Computed values

Within r2SCAN-D4/SMD//B3LYP-D4 with no outer waters, the aqueous half-reaction [As(HPO4)(OH)4]⁻ + 2 H⁺ + 2 e⁻ ⇌ [As(HPO4)(OH)2]⁻ + 2 H2O (ligand, in any protonation state: phosphate) (remark: the same calculation in ωB97M-V/SMD missed its lab check; the method's mean absolute error on like measurements is 0.26 V) is found to have a standard electrode potential vs SHE of 0.55 V.

the aqueous half-reaction [MoO(H2O)5]²⁺ + H⁺ + e⁻ ⇌ [Mo(OH)(H2O)5]²⁺ was studied in LC-ωPBE-D3(BJ)/SMD//B3LYP-D4 with no outer waters (remark: the same calculation in ωB97M-V/SMD missed its lab check; the method's mean absolute error on like measurements is 0.44 V), where its standard electrode potential vs SHE equals 0.25 V.

the aqueous half-reaction [Cu(NH3)4(H2O)]²⁺ + e⁻ ⇌ [Cu(NH3)4]⁺ + H2O was studied in ωB97M-V/SMD//B3LYP-D4 with 12 explicit outer waters (remark: the method's mean absolute error on like measurements is 0.19 V), where its standard electrode potential vs SHE equals -0.22 V.

the 1e⁻ reduction of aqueous [Fe(CN)2(H2O)4]⁺ (ligand, in any protonation state: cyanide) was studied in PBE0-D3(BJ)/SMD//B3LYP-D4 with no outer waters and a literature proton hydration energy (remark: the same calculation in ωB97M-V/SMD missed its lab check; the method's mean absolute error on like measurements is 0.38 V), where its standard electrode potential vs SHE equals 1.17 V.

the aqueous half-reaction [VO(OH)(H2O)4]⁺ + e⁻ ⇌ [V(OH)3(H2O)3] was studied in LC-ωPBE-D3(BJ)/SMD//B3LYP-D4 with no outer waters and a literature proton hydration energy (remark: the same calculation in ωB97M-V/SMD missed its lab check; the method's mean absolute error on like measurements is 0.44 V), where its standard electrode potential vs SHE equals 0.02 V.

Within ωB97M-V/SMD//B3LYP-D4 with 12 explicit outer waters, the aqueous half-reaction [VOF3(H2O)2] + e⁻ ⇌ [VOF3(H2O)]⁻ + H2O (remark: the method's mean absolute error on like measurements is 0.19 V) is found to have a standard electrode potential vs SHE of 1.26 V.

Within ωB97M-V/SMD//B3LYP-D4 with no outer waters, the aqueous half-reaction [RuF2(OH)2(H2O)2] + H⁺ + e⁻ ⇌ [RuF2(OH)(H2O)3] (remark: this method missed its lab check; the method's mean absolute error on like measurements is 0.49 V) is found to have a standard electrode potential vs SHE of 0.85 V.

Within LC-ωPBE-D3(BJ)/SMD//B3LYP-D4 with no outer waters and a literature proton hydration energy, the aqueous half-reaction [Ru(C5H7O2)(H2O)4]²⁺ + e⁻ ⇌ [Ru(C5H7O2)(H2O)4]⁺ (ligand, in any protonation state: acetylacetonate) (remark: the same calculation in ωB97M-V/SMD missed its lab check; the method's mean absolute error on like measurements is 0.44 V; a structure keeps a stray imaginary mode) is found to have a standard electrode potential vs SHE of 0.21 V.

Within PBE0-D3(BJ)/SMD//B3LYP-D4 with no outer waters and a literature proton hydration energy, the 1e⁻ reduction of aqueous [Ru(OH)2(H2O)4]⁺ (remark: the same calculation in ωB97M-V/SMD missed its lab check; the method's mean absolute error on like measurements is 0.38 V) is found to have a standard electrode potential vs SHE of -1.00 V.

Within ωB97M-V/SMD//B3LYP-D4 with no outer waters and a literature proton hydration energy, the aqueous half-reaction [Co(C3H4N2)(H2O)5]³⁺ + e⁻ ⇌ [Co(C3H4N2)(H2O)5]²⁺ (ligand, in any protonation state: imidazole) (remark: this method missed its lab check; the method's mean absolute error on like measurements is 0.49 V; a ligand is largely a radical, so the oxidation state is only formal; a species may have a lower form) is found to have a standard electrode potential vs SHE of 2.34 V.

the aqueous half-reaction [RuF(OH)3(H2O)2] + H⁺ + e⁻ ⇌ [RuF(OH)2(H2O)3] was studied in r2SCAN-D4/SMD//B3LYP-D4 with 12 explicit outer waters (remark: the method's mean absolute error on like measurements is 0.30 V), where its standard electrode potential vs SHE equals 0.30 V.

Within r2SCAN-D4/SMD//B3LYP-D4 with 12 explicit outer waters, the aqueous half-reaction [MoCl4(H2O)2] + e⁻ ⇌ [MoCl4(H2O)2]⁻ (remark: the method's mean absolute error on like measurements is 0.30 V) is found to have a standard electrode potential vs SHE of 0.37 V.

Within ωB97M-V/SMD//B3LYP-D4 with 12 explicit outer waters, the half-reaction [Mo(OH)3(H2O)3]⁺(aq) + H⁺(aq) + e⁻ → [Mo(OH)2(H2O)4]⁺(aq) (remark: the method's mean absolute error on like measurements is 0.19 V) is found to have a standard electrode potential vs SHE of 0.10 V.

Within LC-ωPBE-D3(BJ)/SMD//B3LYP-D4 with no outer waters and a literature proton hydration energy, the aqueous half-reaction [Cu(C2H3N)(H2O)5]²⁺ + e⁻ ⇌ [Cu(C2H3N)(H2O)3]⁺ + 2 H2O (ligand, in any protonation state: acetonitrile) (remark: the same calculation in ωB97M-V/SMD missed its lab check; the method's mean absolute error on like measurements is 0.44 V) is found to have a standard electrode potential vs SHE of 1.06 V.

the aqueous half-reaction [PtCl2(OH)2(H2O)2] + 2 H⁺ + 2 e⁻ ⇌ [PtCl2(H2O)2] + 2 H2O was studied in LC-ωPBE-D3(BJ)/SMD//B3LYP-D4 with no outer waters (remark: the same calculation in ωB97M-V/SMD missed its lab check; the method's mean absolute error on like measurements is 0.44 V), where its standard electrode potential vs SHE equals 1.23 V.

the aqueous half-reaction [Ru(NH3)(H2O)5]⁴⁺ + e⁻ ⇌ [Ru(NH3)(H2O)5]³⁺ was studied in PBE0-D3(BJ)/SMD//B3LYP-D4 with no outer waters and a literature proton hydration energy (remark: the same calculation in ωB97M-V/SMD missed its lab check; the method's mean absolute error on like measurements is 0.38 V), where its standard electrode potential vs SHE equals 2.78 V.